* SrMoNiP2 (space group I-4m2): r2SCAN+rVV10+SOC density of states within about 0.4 eV of the Fermi level 0.471 states/eV per atom
* Sn4S4Se3Te (space group Pm): HSE06+D3(BJ) density of states within about 0.4 eV of the Fermi level 0.042 states/eV per atom